DFT results

- Mo1 Si2 Ti2 [C2/m, No. 12]: DFT (r2SCAN) V/N 15 Å3/atom